Calculated properties

| compound | symmetry | system | method | remark | surface energy per unit area [J m-2] |
|---|---|---|---|---|---|
| alpha-cristobalite GeO<sub>2</sub>(001) surface | - | 5.5 Å film | GGA-PBE | - | 1.4 |
| RhPt | P4/mmm | (110) surface, 5.8 Å film | GGA-PBEsol | - | 2.4 |
| HfO2 | Pca21 | (100) surface, 10.4 Å film | SCAN | doubtful: it includes the strain energy of another functional's geometry | 1.5 |
| NiAs-type CrTe(10-10) surface | P6<sub>3</sub>/mmc | 10.5 Å film | LDA | doubtful: it includes the strain energy of another functional's geometry | 0.7 |
| Zr2Ti2CrN5 | Immm | (010) surface, 8.7 Å film | SevenNet-0 (machine-learned potential) | - | 1.1 |
| AlGa<sub>5</sub>N<sub>6</sub>(10-10) surface | P31m | 14.4 Å film | PBEsol+D3 | doubtful: it includes the strain energy of another functional's geometry | 2.2 |
| HfZrNi2Sn2 | R3m | (11-20) surface, 6.4 Å film | LDA | - | 2.2 |
| gamma-CuTi-type AgTi(110) surface | - | 8.1 Å film | LDA | - | 2.0 |